According to SevenNet-l3i5 (machine-learned potential), a neutral germanium vacancy (6-fold site) in Pt₂NiGe₄ (R3̄m, rhombohedral) (28 atoms per supercell, pure elements as reference) has a formation enthalpy of 1.75 eV.
At the PET-OMat-S (machine-learned potential) level, a neutral P vacancy in Al4P2AsSb (Amm2) (48-atom cell, from the pure elements) shows a formation enthalpy of 3.37 eV.